PBEsol on HSE06 geometries predicts that interstitial Hf in monoclinic HfO2 (P21/c) (charge +3, spin 1/2, about C1 symmetry, nucleus: O with 4 Hf at 2.04 to 2.22 Å, 2.04 Å from the atom with the most spin) has an isotropic ¹⁷O hyperfine coupling a of 0.56 MHz, an axial ¹⁷O hyperfine coupling b (A∥ = a + 2b) of -4.05 MHz and a net spin on the atom (in its Voronoi cell) of 0.037 electrons. r2SCAN on HSE06 geometries predicts that an yttrium-for-silicon substitution in α-quartz SiO2 (charge +1, spin 1, about C1 symmetry, nucleus: O with 1 Si at 1.59 Å and 1 Y at 2.06 Å, 2.59 Å from the atom with the most spin) (remark: a lower, rearranged state exists; in a test radical the isotropic part was over 25% off the all-electron value) has an isotropic ¹⁷O hyperfine coupling a of -23.0 MHz and an axial ¹⁷O hyperfine coupling b (A∥ = a + 2b) of -5.81 MHz. PBEsol on HSE06 geometries predicts that a carbon-for-aluminum substitution complexed with an oxygen interstitial in corundum (Al2O3) (charge +2, spin 1/2, about C1 symmetry, nucleus: O with 1 O at 1.40 Å and 1 C at 1.41 Å, part of the defect, 2.08 Å from the atom with the most spin) has an isotropic ¹⁷O hyperfine coupling a of -143 MHz, an axial ¹⁷O hyperfine coupling b (A∥ = a + 2b) of -22.2 MHz and a net spin on the atom (in its Voronoi cell) of 0.135 electrons.